[r²SCAN] RuCoVSi in P4/nmm, no. 129, (113) surface plane: E_vac − E_F = 4.38 eV
[r²SCAN+U] Zn7FeScO10 in Pm: volumetric mass density = 5.36 g cm⁻³, formation energy ΔE_cp relative to the most competing phases = 8 meV atom⁻¹